Computed values

formula	symmetry	case	functional	remark	N(E) within ~0.2 eV of E$_{F}$ [states/eV per atom]
Sc$_{3}$Al(111) slab	Pm-3m	10.1 Å thick film	DFT (PBEsol)	-	1.541
CoNiSi$_{4}$(101) slab	P4/mmm	9.3 Å thick film	PW91	-	0.231
NbSeTe	P6$_{3}$mc	two-dimensional (2D) nanosheet, 2L	rev-vdW-DF2	-	1.029
AgPt3Au2	C2	(100) surface, 4.6 Å film	rev-vdW-DF2	doubtful	0.808
ZrTaMo	Cmmm	(010) surface, 6.9 Å film	WC	-	1.511
TiWN(11-20) slab	P3m1	7.5 Å thick film	DFT (PBE)	-	0.682
AuInSn(11-20) slab	R-3m	7.0 Å thick film	DFT (PBE)	doubtful	0.422
HfTiSi$_{4}$(110) slab	F222	6.3 Å thick film	DFT (PBEsol)	-	0.533
W$_{3}$Mo(010) slab	Cmmm	6.7 Å thick film	DFT (r2SCAN)	-	0.768
Al2Cu	-	(101) film, about 8 Å thick, with Rh for the outermost Cu	DFT (PBE)	-	0.444
rutile-type molybdenum dioxide(001) slab	-	5.4 Å thick film	WC	-	0.304
Ta$_{2}$NbGe$_{6}$(001) slab	C222	6.8 Å thick film	vdW-DF-cx	-	0.935